Calculated properties

- BaAuSn₂ (C2/c): DFT (r2SCAN) EFG Vzz (Au) 10.8 ×10²¹ V/m², electric field gradient asymmetry η at the gold nucleus 0.54
- SrAu₄Al₂ (I4/mmm): DFT (r2SCAN) EFG Vzz (Au) 15.4 ×10²¹ V/m², electric field gradient asymmetry η at the gold nucleus 0.28
- Ca₂Pt₂Sn (Immm): DFT (r2SCAN) EFG Vzz (Pt) 30.2 ×10²¹ V/m², electric field gradient asymmetry η at the platinum nucleus 0.88
- Hg2Mn2SF6 (Fd-3m): r2SCAN+U EFG Vzz (Hg) -47.8 ×10²¹ V/m², electric field gradient asymmetry η at the mercury nucleus 0.00, modulus of the mercury nuclear quadrupole coupling e²Qq/h 447 MHz, highest-frequency Hg NQR line 224 MHz
- ScPt (Cmcm): DFT (r2SCAN) EFG Vzz (Pt) -18.9 ×10²¹ V/m², electric field gradient asymmetry η at the platinum nucleus 0.22
- La₃Pd₉PtB₂ (P-3m1): DFT (r2SCAN) EFG Vzz (Pt) -30.5 ×10²¹ V/m², electric field gradient asymmetry η at the platinum nucleus 0.00
- Pu₂TcAu (P4/mmm): DFT (r2SCAN) EFG Vzz (Au) 1.92 ×10²¹ V/m², electric field gradient asymmetry η at the gold nucleus 0.00
- YMg₄Pt (Pmma): DFT (r2SCAN) EFG Vzz (Pt) -7.70 ×10²¹ V/m², electric field gradient asymmetry η at the platinum nucleus 0.60